{"formula": "Ag", "case": "(0001) film, about 7 Å thick, with Au for the outermost Ag", "xc": "PBEsol", "average nearest-neighbor distance [angstrom]": 2.852, "geometric thickness (center to center of the outermost atoms) [angstrom]": 4.722, "distance from a substituent to the closest unsubstituted atom of the slab [angstrom]": 2.878}
{"formula": "cubic Ir3In", "sg": "Pm-3m, #221", "case": "Cd-on-In substitution (Cd_In), 1 in 8", "xc": "r²SCAN", "density of electronic states g(E) within roughly 0.4 eV on either side of the Fermi level [states/eV per atom]": 0.939}
{"formula": "orthorhombic SnSi2", "sg": "Imma, #74", "case": "(100) facet, 8.1 Å film, hydrogen-capped", "xc": "PBEsol", "z_max − z_min of the non-H nuclei in the slab [angstrom]": 6.381, "minimum interatomic distance excluding H atoms [angstrom]": 2.342}
{"formula": "tetragonal NaZnSb", "sg": "P4/nmm, #129", "case": "(100) facet, 4.4 Å film", "xc": "r²SCAN", "electron affinity (EA) [eV]": 2.71}
{"formula": "rhombohedral PbSiSe3", "sg": "R3m, #160", "xc": "rev-vdW-DF2", "unit-cell edge length a [angstrom]": 3.663}
{"formula": "rhombohedral MgAg", "sg": "R-3m, #166", "xc": "PET-OMAD-S (machine-learned potential)", "remark": "without LO-TO splitting", "highest-frequency Γ mode without LO–TO splitting [1/cm]": 233}
{"formula": "rhombohedral Ta2Nb2C3", "sg": "R3m, #160", "case": "Hf-on-Ta substitution (Hf_Ta) (3-fold site), 1 in 8", "xc": "PBEsol", "density of electronic states g(E) within roughly 0.4 eV on either side of the Fermi level [states/eV per atom]": 0.372}
{"formula": "D023 HfAl3", "case": "(100) facet, 8.0 Å film", "xc": "MACE-MPA-0 (machine-learned potential)", "specific surface energy [J/m^2]": 1.62}